Simulation summary

Q: What does LAK on r2SCAN geometries give for BN in the cubic F-43m structure with 6.25% of the N atoms replaced by Si (5.3×10²¹ cm⁻³) (periodic impurity array (q = 0), undoped r2SCAN latt. params., site sym. -43m, w/o SOC) (remark: not checked against measurements; another form is close in energy, and other methods may prefer it; its carriers are neither clearly free nor bound)?
A: The shift of the conduction band edge on doping (aligned at the host's cores) is -0.019 eV, the spectral weight kept by the conduction band edge is 95 %, the share of the conduction band edge on Si is 8.1 % and the spin splitting of the conduction band edge (minority minus majority) is 0.077 eV.

Task: estimate the r2SCAN on r2SCAN+rVV10 geometries result for 2H-stacked MoS2 (P63/mmc) in which tin substitutes for 4.17% of the molybdenum atoms (impurity density 7.7×10²⁰ cm⁻³) (3D bulk layered phase, charge-neutral ordered dopants, undoped r2SCAN+rVV10 cell, mm2 dopant site, no spin-orbit) (remark: not checked against measurements; another form is close in energy, and other methods may prefer it; its carriers are neither clearly free nor bound).
Answer: shift of the conduction band edge on doping (aligned at the host's cores) 0.003 eV, spectral weight kept by the conduction band edge 84 %, share of the conduction band edge on Sn 1.3 % and spin splitting of the conduction band edge (minority minus majority) 0.093 eV

Task: estimate the HSE06 on r2SCAN geometries result for SiGe (F-43m) with V on 6.25% of the Ge sites (1.5×10²¹ cm⁻³) (ordered alloy, periodic array of neutral dopants, at the undoped r2SCAN lattice, no spin-orbit coupling) (remark: not checked against measurements; its carriers are neither clearly free nor bound).
Answer: shift of the conduction band edge on doping (aligned at the host's cores) 0.034 eV, spectral weight kept by the conduction band edge 53 % and share of the conduction band edge on V 23 %

Q: What does TASK on r2SCAN geometries give for bulk Ge (Fd-3m) containing O_Ge defects at a site fraction of 1.56% (6.8×10²⁰ cm⁻³) (periodic array of neutral dopants, at the undoped r2SCAN lattice, site symmetry mm2, no spin-orbit coupling, conduction band edge taken at L) (remark: not checked against measurements; another form is close in energy, and other methods may prefer it; its carriers are neither clearly free nor bound)?
A: The shift of the conduction band edge on doping (aligned at the host's cores) is 0.059 eV, the spectral weight kept by the conduction band edge is 85 % and the share of the conduction band edge on O is 0.4 %.

Task: estimate the LAK on r2SCAN geometries result for SiGe (F-43m) with 6.25% of the Ge atoms replaced by O (1.5×10²¹ cm⁻³) (ordered alloy, periodic array of neutral dopants, at the undoped r2SCAN lattice, site symmetry mm2, no spin-orbit coupling) (remark: not checked against measurements; the host is distorted throughout the cell).
Answer: shift of the conduction band edge on doping (aligned at the host's cores) -0.064 eV, spectral weight kept by the conduction band edge 81 % and share of the conduction band edge on O 3.3 %